| Compound | Space group | System | Method | Remark | Result |
|---|---|---|---|---|---|
| C8H5NiS5 | P21 | - | rVV10 | - | largest spin moment on one atom 0.390 μB |
| BaBr₄H₂Sr | Pm | - | DFT (PBEsol) | - | volume 27.2 Å³ per atom |
| AlTi₅Zn₂ | I4/mmm | - | r2SCAN meta-GGA | - | lattice constant a 3.991 Å; lattice constant c 15.96 Å; density 5.187 g/cm³; mean distance to the nearest neighbour 2.797 Å |
| CdMnPdTi | Pmmm | +1.5% (010) biaxial strain | DFT (PBEsol) | doubtful | magnetic moment 0.31 μB per atom |